{"formula": "ilmenite-type VCuO3", "sg": "R-3, No. 148", "case": "Sn_V", "xc": "r2SCAN, against HSE06's band edges", "acceptor level above the VBM [eV]": 0.20, "distance of the deepest charge transition level from the closer band edge [eV]": 0.20}
{"formula": "trigonal AlNi2", "sg": "P-3m1, No. 164", "case": "(10-10) slab, spin polarisation off", "xc": "DFT (r2SCAN)", "γ_surf [J m-2]": 2.25}
{"formula": "orthorhombic Cu4HfY2Ge4", "sg": "Imm2, No. 44", "xc": "DFT (r2SCAN)", "ρ_calc [g/cc]": 8.13, "formation energy with respect to competing phases [meV/atom]": 24, "cohesive energy [eV/atom]": 4.75, "DOS at the Fermi level [per eV per atom]": 0.18}
{"formula": "tetragonal In2Mg4N", "sg": "I41/amd, No. 141", "case": "(1 0 2) slab", "xc": "DFT (r2SCAN)", "γ_surf [J m-2]": 0.94}